Simulation summary

[r²SCAN] Ir₇Ni₃ (space group C2/m, monoclinic): density of states N(E) averaged over approximately E_F ± 0.2 eV = 1.025 states/eV per atom, spin polarization near E_F = -9.68 %, maximum local spin moment = 0.760 Bohr magnetons
[r2SCAN+SOC] BiCu₄In₃ (space group C2/c, monoclinic): density of states N(E) averaged over approximately E_F ± 0.4 eV = 0.344 states/eV per atom
[DD-PBE0] C2H6N10S2 (space group P-1), at 6 GPa: theoretical direct band gap = 3.495 eV
[PBEsol] CaSO4 (space group I41/a): ρ_calc = 3.338 g/cm^3, average nearest-neighbor distance = 1.646 Å, cell length a = 4.843 Å, lattice constant c = 11.55 Å, mean bond length between the S site and its 4 nearest neighbours = 1.487 Å [measured: CaSO4 (Cmcm): density = 2.96 g/cm³ (anhydrous)]
[r²SCAN] BiS₂SnY₄ (space group P2/m, monoclinic): density of states N(E) averaged over approximately E_F ± 0.2 eV = 0.317 states/eV per atom, Hill shear modulus = 41.67 GPa, Hill-averaged Young's modulus = 104.0 GPa, Voigt-Reuss-Hill Poisson ratio ν_VRH = 0.248, v_L (polycrystal) = 4.562 km/s, transverse sound velocity v_t of the polycrystalline aggregate = 2.641 km/s
[HSE06+D3(BJ)] InSbSe₃ (space group P3m1, trigonal): m_e* = 0.16 m_0
[HSE06] Zr2W2N3 (space group C2/m), +0.8% uniaxial strain along [100]: average volume per atom = 12.2 A^3/atom
[r²SCAN] CdCu₂S₃SeSi (space group Cm, monoclinic): theoretical band gap = 1.25 eV
[r2SCAN+D3(BJ)] Cu₂S₃Se₃V₂ (space group Pm, monoclinic), uniaxial ε_[001] = +1.5%, ε_⊥ = 0: density of states N(E) averaged over approximately E_F ± 0.2 eV = 0.542 states/eV per atom, energy difference ΔE with respect to the unstrained lattice = 0.935 meV atom⁻¹, uniaxial stress (+ tensile, − compressive) = 1.346 GPa
[PET-OMat-S (machine-learned potential)] Pd₇Ta₆ (space group R3̄m, rhombohedral), constrained to the Ta₆Ni₇ lattice: bulk modulus B = 434 GPa
[PBEsol] Al₅Fe (space group P6̄2m, hexagonal): average volume per atom = 14.1 A^3/atom
[r²SCAN] Hf₃Ir₅ (space group Pbam, orthorhombic): bulk modulus B = 251 GPa